| Crystal | Symmetry | Case | Method | Remark | Result |
|---|---|---|---|---|---|
| BaRuIrGe2 | I-4m2 | (100) surface, 4.3 Å film | vdW-DF2 | - | work function 3.8 eV |
| ZrSe3 | P2_1/m, no. 11 | ruthenium incorporated on the zirconium sublattice, 1 in every 8 substituted | r2SCAN+rVV10 | - | unit-cell edge length a 5.486 Å; b lattice parameter 3.712 Å; c lattice constant 9.478 Å; doped-site bond distance d_avg, averaged over the 8 nearest neighbours 2.689 Å; ΔV_atom/V_atom -0.800 % |
| Zn4CuSc5 | P4/mmm, no. 123 | neutral scandium vacancy (site 3 of 3), supercell size: 40 atoms | PBEsol | - | density of states within about 0.4 eV of the Fermi energy 0.832 states/eV per atom |
| Cu2CoSc3 | P4/mmm, no. 123 | (110) face, film thickness 8.9 Å | r2SCAN | - | work function 3.6 eV |
| CoSrO2Br | Cmcm, no. 63 | chlorine incorporated on the bromine sublattice, 1 in every 6 substituted | HSE06 | doubtful: it includes the strain energy of another functional's geometry | ΔE_sub -0.3 eV |
| Zn13Ni | C2/m, no. 12 | (110) face, film thickness 12.0 Å | PBEsol | - | work function 4.6 eV |
| AgAu5 | P-62m, no. 189 | - | r2SCAN | - | unit-cell edge length a 5.005 Å; c lattice constant 4.845 Å; density 17.27 g/cm3; mean nearest-neighbour distance 2.889 Å; shortest nearest-neighbor distance 2.889 Å |
| Pd3Bi | Pmma | Si substituting for Bi (site 2 of 2), 1 in 8 | r2SCAN | - | ΔE_sub -0.4 eV |
| SnBi4SiO10 | Cm, no. 8 | - | PBEsol | doubtful: the cell and its end members may not have kept one structure | mixing energy relative to Bi2SiO5 and Bi2SnO5 in the Cmc21 structure 6.521 meV/atom |
| Ti3Hf3C2N4 | P3m1, no. 156 | niobium incorporated on the hafnium sublattice (site 2 of 3), 1 in every 12 substituted | HSE06 | - | density of states within about 0.4 eV of the Fermi energy 0.245 states/eV per atom |
| Hf2CN4 | P-3m1 | - | WC | - | effective mass of electrons 1.03 m₀ |
| Ga2V2O7 | C2/m | (010) surface, 12.8 Å film | r2SCAN | - | mean nearest-neighbour distance 1.814 Å; film thickness measured between the outermost atomic centers 11.73 Å; shortest nearest-neighbor distance 1.725 Å |